an O vacancy near the interface of HfO2 on Si(001), 3.2 Å into the amorphous HfO2 from interface 2, the lower (001) face of Si against HfO2, at a site bonded to 3 Hf
functional: HSE06
remark: one site in one model; this method missed its lab check
isotropic hyperfine coupling constant A_iso of the 177Hf nucleus with the most spin density, charge state +1: 208.7 MHz

near-interface oxygen vacancy in a-HfO₂/a-Al₂O₃, interface 2, depth 5.2 Å into a-HfO₂, 4 hafnium neighbors
functional: HSE06
remark: one site in one model; this method missed its lab check
isotropic hyperfine coupling constant A_iso of the 177Hf nucleus with the most spin density, charge state -2: 89.9 MHz